First-principles data

Compound  Functional  Remark  Result
gas-phase reaction AlH2(CH3) → AlH(CH2) + H2  optB88-vdW//PBE0-D3(BJ)  the same calculation in ωB97M-V missed its lab check on main-group barriers  activation enthalpy at 298 K (one step) 262.0 kJ mol⁻¹
vapor-phase oxidative addition (OA) step Ru(C6H6) + H2O → RuH(C6H6)(OH)  CCSD(T)//ωB97X-D3(BJ) (ωB97X-V for some structures)  the same calculation in ωB97M-V missed its lab check on activation energies; its basis overbinds saddles with such heavy atoms, so the barrier is probably too low  enthalpic barrier at 298 K from infinitely separated reactants along the singlet reaction path 11.0 kJ mol⁻¹
vapor-phase exchange reaction of Si(CH3)3(N(CH3)2) with BH3 producing SiH(CH3)2(N(CH3)2) and BH2CH3  ωB97M-V//ωB97X-D3(BJ)  not checked against measurements  enthalpic barrier at 298 K from infinitely separated reactants along the singlet reaction path 32.5 kJ mol⁻¹
gas-phase reaction PtO2 → Pt + O2  CCSD(T)//PBE0-D3(BJ)  the same calculation in ωB97M-V missed its lab check on main-group barriers  activation enthalpy at 298 K (one step) 401.8 kJ mol⁻¹